At the TASK level, interstitial C near the interface between nitrided SiO₂ and the polar faces of 4H-SiC (0.6 Å into the amorphous SiO2 from interface 2, the C face, (000-1), of 4H-SiC against nitrided SiO2, bonded to 1 C + 1 O at charge +2, bonded to 1 C + 1 O + 1 Si at charge -2) (remark: one site in one model; shallow levels aren't counted; includes a wider rearrangement of the stack) shows a trap charge state in equilibrium with EF at Ev of 4H-SiC of 2 e and a lowest-formation-energy charge state at the 4H-SiC conduction band minimum of 0.00 e.